Calculated properties

At the DFT (r2SCAN) level, Pd7Ge [Fm-3m, cubic] shows an average Bader volume per Pd atom of 15.0 Å3 and an average Bader volume per Ge atom of 13.7 Å3. According to DFT (r2SCAN), Co3FeB4 [Pm, monoclinic] has an average Bader volume per Fe atom of 8.6 Å3, an average Bader volume per Co atom of 8.7 Å3 and an average Bader volume per B atom of 6.7 Å3. According to DFT (r2SCAN), AuSbO3 [C2/m, monoclinic] has an average Bader volume per Au atom of 25.2 Å3, an average Bader volume per Sb atom of 9.2 Å3 and an average Bader volume per O atom of 14.3 Å3. According to r2SCAN+rVV10, CuLaPBr [R-3m, rhombohedral] has an average Bader volume per La atom of 21.3 Å3, an average Bader volume per Cu atom of 14.2 Å3, an average Bader volume per P atom of 23.0 Å3 and an average Bader volume per Br atom of 37.8 Å3. At the DFT (r2SCAN) level, Zn4Mg5Ca2 [Immm, orthorhombic] shows an average Bader volume per Ca atom of 15.7 Å3, an average Bader volume per Mg atom of 12.8 Å3 and an average Bader volume per Zn atom of 35.6 Å3. According to DFT (r2SCAN), VNiAl2 [P4/mmm] has an average Bader volume per V atom of 13.3 Å3, an average Bader volume per Ni atom of 18.2 Å3 and an average Bader volume per Al atom of 10.8 Å3. At the r2SCAN+U+rVV10 level, VRb2Br4 [I4/mmm, tetragonal] shows an average Bader volume per Rb atom of 29.2 Å3, an average Bader volume per V atom of 12.1 Å3 and an average Bader volume per Br atom of 38.8 Å3. At the r2SCAN+rVV10 level, C8H20AgBiI5N [P-1, triclinic] shows an average Bader volume per Ag atom of 23.6 Å3, an average Bader volume per Bi atom of 24.9 Å3, an average Bader volume per C atom of 8.8 Å3, an average Bader volume per N atom of 7.2 Å3, an average Bader volume per H atom of 6.4 Å3 and an average Bader volume per I atom of 48.9 Å3. At the r2SCAN+rVV10 level, C4H10SeSn [P21/c, monoclinic] shows an average Bader volume per Sn atom of 18.1 Å3, an average Bader volume per C atom of 13.1 Å3, an average Bader volume per H atom of 7.0 Å3 and an average Bader volume per Se atom of 29.1 Å3. At the DFT (r2SCAN) level, W2ScLaC3 [Cm, monoclinic] shows an average Bader volume per La atom of 19.8 Å3, an average Bader volume per Sc atom of 11.0 Å3, an average Bader volume per W atom of 16.7 Å3 and an average Bader volume per C atom of 13.5 Å3. At the DFT (r2SCAN) level, Zn2TiMg [Fm-3m, cubic] shows an average Bader volume per Mg atom of 5.6 Å3, an average Bader volume per Ti atom of 12.8 Å3 and an average Bader volume per Zn atom of 22.5 Å3. According to DFT (r2SCAN), bcc Cu has an average Bader volume per Cu atom of 11.5 Å3. At the r2SCAN+rVV10 level, Np2InK3S6 [C2/m, monoclinic] shows an average Bader volume per K atom of 20.9 Å3, an average Bader volume per In atom of 16.1 Å3, an average Bader volume per Np atom of 21.3 Å3 and an average Bader volume per S atom of 32.0 Å3. At the DFT (r2SCAN) level, V2Ti2AlS8 [Imm2, orthorhombic] shows an average Bader volume per Al atom of 5.5 Å3, an average Bader volume per Ti atom of 9.0 Å3, an average Bader volume per V atom of 9.8 Å3 and an average Bader volume per S atom of 25.1 Å3. According to DFT (r2SCAN), NbAgAu [P4/nmm] has an average Bader volume per Nb atom of 16.4 Å3, an average Bader volume per Ag atom of 16.7 Å3 and an average Bader volume per Au atom of 19.4 Å3. At the r2SCAN+rVV10 level, KSn2Cl5 [I4/mcm] shows an average Bader volume per K atom of 21.0 Å3, an average Bader volume per Sn atom of 21.5 Å3 and an average Bader volume per Cl atom of 30.2 Å3.